Computed values

crystal & space group & case & theory & remark & result \\
\hline
Si & Fd$\bar{3}$m & Fe interstitial at the vacancy-type Frank partial, Burgers vector 1/3⟨111⟩, line along ⟨110⟩, fault plane (111), core structure: 5/7 ring, with every atom fourfold, one defect per 15.4 Å of line & dielectric-dependent r2SCAN hybrid on r2SCAN geometries & the same calculation in r2SCAN missed its lab check & binding energy to the dislocation in charge state +1 (positive = attractive) 0.45 eV \\
GaSb & F$\bar{4}$3m & interstitial O at the core of the 30° Shockley partial dislocation with Ga core atoms, Burgers vector 1/6⟨112⟩, line along ⟨110⟩, glide plane (111), core structure: glide set, with its core atoms paired along the line, one defect per 17.3 Å of line & HSE06 on r2SCAN geometries & the same calculation in r2SCAN missed its lab check in Si; an electronic state is unsure & binding energy to the dislocation in charge state 0 (positive = attractive) 1.06 eV \\
GaAs & F$\bar{4}$3m & O interstitial at the As-core Lomer dislocation, Burgers vector 1/2⟨110⟩, line along ⟨110⟩, glide plane (001), core structure: 5/7 ring, one defect per 16.0 Å of line & HSE06 on r2SCAN geometries & the same calculation in r2SCAN missed its lab check in Si; may be much too strong, as the cell's other dislocations add to the shear; includes the potential of a charged line, which depends on the cell; the crystal between the cell's cores is strongly sheared & binding energy to the dislocation (positive = attractive) at a Fermi level 0.28 eV above the VBM 1.39 eV; binding energy to the dislocation (positive = attractive) at a Fermi level 0.69 eV above the VBM 1.65 eV \\
Zr & P6$_3$/mmc & Zn_Zr at the prismatic ⟨a⟩ edge dislocation, Burgers vector b = 1/3⟨11-20⟩, dislocation line ∥ [0001], glide plane (1$\bar{1}$00), defect spacing along the line 10.2 Å & RPBE on PBEsol geometries & the same calculation in r2SCAN missed its lab check in other metals & defect–dislocation binding energy, positive for attraction 0.62 eV \\